Ba3Sc4O9 (space group R-3, no. 148) (-3% equibiaxial strain in (0001), other strain components zero) was studied in PBEsol, where its mean distance to the closest neighbouring atom equals 2.147 Å, its minimum first-shell distance around Sc equals 2.017 Å and its longest center-to-vertex distance in the Sc coordination polyhedron equals 2.181 Å.
FeCo4Pt (space group P6/mmm, no. 191) was studied in EAM (force field), where its volume equals 12 A^3/atom.
Within r2SCAN-L, Ba2TiTaO6 (space group Fm-3m, no. 225) (P = 1.5 GPa) is found to have a calculated Eg of 0.0 eV.
Within PBEsol, YTi2Co3 (space group P4/mmm, no. 123) (remark: doubtful) is found to have a N(E) within ~0.2 eV of EF of 0.938 states/eV per atom.
C12H10Cl2ZnN2O4 (space group P-1) (-1.5% uniaxial strain along [100]) was studied in HSE06+D3, where its calculated minimum vertical band gap equals 3.943 eV, its strain energy equals 0.334 meV/atom and its applied uniaxial stress (σ > 0 for tension) equals -0.468 GPa.
Within PBEsol, CoNiSi2 (space group P21) (+3.6% biaxial strain in the (010) plane) is found to have a calculated Eg of 0.0 eV.
Cu2NF (space group I41/amd, no. 141) was studied in SevenNet-l3i5 (machine-learned potential), where its volume equals 11 A^3/atom.
Within r²SCAN, cubic perovskite strontium ferrate(IV) (+2% isotropic strain within the (001) plane) is found to have a N(E) within ~0.2 eV of EF of 0.152 states/eV per atom, a spin polarisation near the Fermi level of 30.27 %, a max. atomic spin moment ms of 3.410 Bohr magnetons, a strain energy of 7.412 meV/atom and a half-trace of the in-plane stress tensor (compression negative) of 5.438 GPa. Experiment gives unstrained SrFeO3 (cubic perovskite, Pm-3m) an ordered moment of 2.7 μB (for Fe, 77 K, stoichiometric, helical order).
CuHf (space group Pm-3m, no. 221) was studied in LDA, where its K0 equals 154 GPa.
PdNiCuSn (space group Pmmm, no. 47) was studied in optB86b-vdW (remark: without LO-TO splitting), where its top zone-centre optical mode equals 225 cm⁻¹.
Bi3NbO7 (space group C2221, no. 20) (+0.8% isotropic strain within the (010) plane) was studied in HSE06, where its calculated Eg equals 3.0 eV.
Within vdW-DF3-opt1, Li2CdTe2 (space group P21/m, no. 11) (P = 1.5 GPa) is found to have a calculated minimum vertical band gap of 0.790 eV.
Ga2AsTe (space group P63/mmc, no. 194) was studied in HSE06, where its calculated Eg equals 0.0 eV.
Sr3GeO5 (space group P-43m, no. 215) was studied in HSE06, where its conduction-band effective mass equals 0.40 mₑ.
Within SevenNet-0 (machine-learned potential), Ni9ZnSn2 (space group P4/mmm, no. 123) is found to have a formation energy of -0.2 eV/atom.
Within PBEsol, CoRu (space group R-3m, no. 166) (P = 9 GPa) is found to have a N(E) within ~0.2 eV of EF of 1.319 states/eV per atom and an average electron speed at the Fermi level of 4.163 10⁵ m/s.
FeCoSe (space group P-3m1, no. 164) was studied in LDA, where its formation energy equals -0.1 eV/atom.
Within PBEsol+DMFT, BaMnSb2 (space group P4/nmm, no. 129) (in the SrMnSb2 lattice) is found to have a long-time d-shell moment in the paramagnet (maximum over sites) of 4.652 Bohr magnetons and an instantaneous d-shell moment (maximum over sites) of 4.692 Bohr magnetons.
Within r²SCAN, TiNiSi-type TiPtGe (-2.25% isotropic strain within the (001) plane) is found to have a calculated Eg of 0.0 eV.
Within PBEsol, LiAs3O8 (space group C2/m, no. 12) is found to have a θD from the mean sound velocity of 394.8 K.
Within r²SCAN, MgNi2Te3 (space group P6322, no. 182) (-1.6% isotropic strain within the (0001) plane) is found to have a calculated Eg of 0.0 eV.
Within M06-HF, Hg3Zn2Se5 (space group Cm) is found to have a calculated minimum vertical band gap of 5.501 eV.
MnIrZn4 (space group Immm) was studied in optB88-vdW (remark: not the ground state), where its N(E) within ~0.2 eV of EF equals 0.495 states/eV per atom, its spin polarisation near the Fermi level equals -43.42 % and its max. atomic spin moment ms equals 3.464 Bohr magnetons.
Within r2SCAN+D3(BJ), Hf2TiS4Se2 (space group P-3m1, no. 164) is found to have a volume of 22 A^3/atom.
Within HSE06, HfTaRu2O8 (space group C2/m) is found to have a magnetic moment of 0.2 Bohr magnetons per atom.
Within rev-vdW-DF2, ScPd5Al4 (space group P4/mmm, no. 123) (remark: doubtful: it includes the strain energy of another functional's geometry) is found to have a formation energy of -0.9 eV/atom.
nickel(II) antimonate (space group Cmmm, no. 65) was studied in SevenNet-0 (machine-learned potential), where its volume equals 12 A^3/atom.
C24H10F24N10Ir2 (space group P-1, no. 2) was studied in rVV10, where its calculated Eg equals 2.9 eV.
Within r²SCAN, ZrPtGe (space group Pnma, no. 62) is found to have a K0 of 182 GPa.
ordered Pd5AuSe0.5S0.5 (space group I4/mmm, no. 139) (uniaxial strain ε = +1% along [001]) was studied in vdW-DF2, where its N(E) within ~0.4 eV of EF equals 0.638 states/eV per atom.
ordered CsZn0.5Cd0.5As (space group P-4m2, no. 115) was studied in M06-SX, where its calculated Eg equals 0.6 eV.
Within LDA, PtO (space group P63mc) is found to have a N(E) within ~0.2 eV of EF of 0.651 states/eV per atom and an average electron speed at the Fermi level of 4.065 10⁵ m/s.